First-principles data

crystal; space group; system; functional; remark; common logarithm of the vacancy content per matrix atom that puts half of the N in N–vacancy complexes at 100 °C; common logarithm of the vacancy content per matrix atom that puts half of the N in N–vacancy complexes at 400 °C; common logarithm of the vacancy content per matrix atom that puts half of the N in N–vacancy complexes at 800 °C
niobium trialuminide; I4/mmm, no. 139; nitrogen trapped by the aluminum vacancy, minimum-energy site among the crystallographically distinct Al positions; DFT-r2SCAN; not checked against measurements; -19.3; -11.1; -7.3